HSE06 hybrid DFT run on trigonal Zn₆S₃Se₂Te in P3m1, No. 156, under biaxial strain of +1.5% in the (0001) plane finished: calculated electronic band gap = 1.32 eV
HSE06 hybrid DFT run on ScIn5N6 in P-4m2 finished: calculated electronic band gap = 1.03 eV